Q: What does r²SCAN+rVV10 give for monoclinic (P21/c) Hf0.5Zr0.5O2 with La on 12.5% of the cation sites, Si on 6.25% of the cation sites and compensating vacancies on 3.12% of the O sites (stress-free, one quasi-random Hf13Zr13La4Si2O62 cell)?
A: The average dynamical charge of La, Born (transverse) is 4.26 e, the average dynamical charge of Hf, Born (transverse) is 5.04 e, the average dynamical charge of Zr, Born (transverse) is 5.23 e, the average dynamical charge of Si, Born (transverse) is 3.80 e and the average dynamical charge of O, Born (transverse) is -2.55 e.

Q: What does r²SCAN+rVV10 give for monoclinic (P21/c) Hf0.75Zr0.25O2 with La on 6.25% of the cation sites and compensating vacancies on 1.56% of the O sites (stress-free, one quasi-random Hf23Zr7La2O63 cell)?
A: The average dynamical charge of La, Born (transverse) is 4.30 e, the average dynamical charge of Hf, Born (transverse) is 5.14 e, the average dynamical charge of Zr, Born (transverse) is 5.19 e and the average dynamical charge of O, Born (transverse) is -2.59 e.

Task: estimate the r²SCAN+rVV10 result for monoclinic (P21/c) ZrO2 with La on 6.25% of the cation sites and Nb on 6.25% of the cation sites (clamped to the polar phase's (001) plane at 0% biaxial strain, in its own lowest orientation, one quasi-random Zr28La2Nb2O64 cell).
Answer: average dynamical charge of La, Born (transverse) 4.36 e, average dynamical charge of Zr, Born (transverse) 5.33 e, average dynamical charge of Nb, Born (transverse) 6.31 e and average dynamical charge of O, Born (transverse) -2.67 e

Task: estimate the r²SCAN+rVV10 result for monoclinic (P21/c) Hf$_{0.5}$Zr$_{0.5}$O$_2$ with La on 3.12% and Ga on 3.12% of cation sites and compensating vacancies on 1.56% of O sites (stress-free, one quasi-random Hf15Zr15LaGaO63 cell).
Answer: average dynamical charge of La, Born (transverse) 4.32 e, average dynamical charge of Hf, Born (transverse) 5.16 e, average dynamical charge of Zr, Born (transverse) 5.22 e, average dynamical charge of Ga, Born (transverse) 3.68 e and average dynamical charge of O, Born (transverse) -2.60 e

Q: What does r²SCAN+rVV10 give for monoclinic P21/c Hf$_{0.5}$Zr$_{0.5}$O$_2$ with 6.25% cation-site La doping and 1.56% of O sites vacant for charge compensation (clamped to the polar phase's (001) plane at 0% biaxial strain, in its own lowest orientation, one quasi-random Hf15Zr15La2O63 cell)?
A: The average dynamical charge of La, Born (transverse) is 4.32 e, the average dynamical charge of Hf, Born (transverse) is 5.16 e, the average dynamical charge of Zr, Born (transverse) is 5.23 e and the average dynamical charge of O, Born (transverse) is -2.61 e.

Task: estimate the r²SCAN+rVV10 result for lanthanum- and chlorine-doped tetragonal ZrO$_2$ (space group P42/nmc) with La on 3.12% of the cation sites and Cl on 1.56% of the anion sites (stress-free, one quasi-random Zr31LaO63Cl cell) (remark: the tetragonal cell is distorted, and is tetragonal only on average).
Answer: average dynamical charge of La, Born (transverse) 4.25 e, average dynamical charge of Zr, Born (transverse) 5.41 e, average dynamical charge of O, Born (transverse) -2.71 e and average dynamical charge of Cl, Born (transverse) -1.26 e